Computed values

formula, case, method, remark, result
bare Mo(110), "reaction Si(OH)(OtBu)3 → C12H27O4Si* + H* (by O-H scission; Si(OH)(OtBu)3 = tris(tert-butoxy)(hydroxy)silane), 1.12 nm² cell, gas at 10 Pa", transition-state theory on optB88-vdW//r2SCAN+rVV10, r2SCAN+rVV10 missed its lab check on sticking probabilities; crowded by its periodic images; with estimated vibrations, base-10 logarithm of the reverse rate coefficient in s⁻¹ at 250 °C -5.5; log10 of the reaction probability per impingement at T = 250 °C 0.0
amorphous Al2O3 with 7.2 OH per nm², "reaction O-H* + PH3 → O-PH2* + H2, 1.11 nm² cell, gas at 10 Pa", transition-state theory on r2SCAN+rVV10, this method missed its lab check on sticking probabilities; one patch of a glass that a learned potential made; other bonds change too; the slab has a lower form, base-10 logarithm of the reverse rate coefficient in s⁻¹ at 250 °C -9.4; log10 of the reaction probability per impingement at T = 250 °C -21.9
bare Ru(0001), "reaction [C6H13S]* + Ru(tmm)(CO)3 → [C6H13S]Ru(tmm)(CO)2* + CO (Ru(tmm)(CO)3 = tricarbonyl(trimethylenemethane)ruthenium) at a full inhibitor layer of hexanethiol (bound by HexSH → C6H13S* + ½ H2; 5.7 per nm²), 1.57 nm² cell, gas at 10 Pa", transition-state theory on optB88-vdW//r2SCAN+rVV10, "not checked against measurements; a higher saddle may lie on the way; a spectator ligand has slipped on or left its metal; from a constrained structure, not a true saddle; with estimated vibrations", base-10 logarithm of the reverse rate coefficient in s⁻¹ at 250 °C -1.8
amorphous HfO2 with 6.7 OH per 100 Å² of surface, "reaction O-H* + Hf(NMe2)4 → O-Hf(NMe2)3* + HNMe2 (Hf(NMe2)4 = tetrakis(dimethylamido)hafnium), 1.19 nm² slab cell, gas phase at 10 Pa", transition-state theory on r2SCAN+rVV10, this method missed its lab check on sticking probabilities; a lower path may exist; one patch of a glass that a learned potential made; with estimated vibrations, base-10 logarithm of the reverse rate coefficient in s⁻¹ at 250 °C 2.5; log10 of the reaction probability per impingement at T = 250 °C 0.0
"OH- and NH-terminated β-Si3N4(0001) (6.0 OH/nm², 6.0 NH/nm²)", "reaction O-H* + Hf(NMe2)4 → O-Hf(NMe2)3* + HNMe2 (Hf(NMe2)4 = tetrakis(dimethylamido)hafnium), 1.50 nm² slab cell, gas phase at 10 Pa", transition-state theory on r2SCAN+rVV10, this method missed its lab check on sticking probabilities; a lower path may exist; the slab has a lower form, base-10 logarithm of the reverse rate coefficient in s⁻¹ at 250 °C 7.3; log10 of the reaction probability per impingement at T = 250 °C 0.0
bare W(110), "reaction C2H3O2* → C2H3O* + O* at a full inhibitor layer of acetic acid (bound by AcOH → C2H3O2* + ½ H2; 7.4 per nm²), 1.48 nm² cell", transition-state theory on rev-vdW-DF2//r2SCAN+rVV10, r2SCAN+rVV10 missed its lab check on layers' densities and losses; the products may lie far above their lowest places, base-10 logarithm of the reverse rate coefficient in s⁻¹ at 250 °C 11.9
"TiN(111) surface with a full O monolayer at bulk-continuation N sites, one in three O present as O-H", "reaction O-H* + Hf(NO3)4 → O-Hf(NO3)3* + HNO3, 0.93 nm² slab cell, gas phase at 10 Pa", transition-state theory on optB88-vdW//r2SCAN+rVV10, r2SCAN+rVV10 missed its lab check on sticking probabilities; a lower path may exist, base-10 logarithm of the reverse rate coefficient in s⁻¹ at 250 °C 11.2; log10 of the reaction probability per impingement at T = 250 °C -0.9
"model SiOCH: methylated a-SiO2, 2.8 Si-CH3 nm⁻², 1.4 OH nm⁻²", "reaction O-H* + SiH2(NEt2)2 → O-SiH2(NEt2)* + HNEt2 (SiH2(NEt2)2 = bis(diethylamino)silane) at a full inhibitor layer of (dimethylamino)trimethylsilane (bound by SiMe3(NMe2) + H* → SiC3H9* + C2H7N; 0.7 per nm²), 1.45 nm² slab cell, gas phase at 10 Pa", transition-state theory on HSE06-D3(BJ)//r2SCAN+rVV10, not checked against measurements; a higher saddle may lie on the way; an unconfirmed saddle; one patch of a glass that a learned potential made; the by-product is still bonded; the slab may have a lower form; with estimated vibrations, base-10 logarithm of the reverse rate coefficient in s⁻¹ at 250 °C 3.8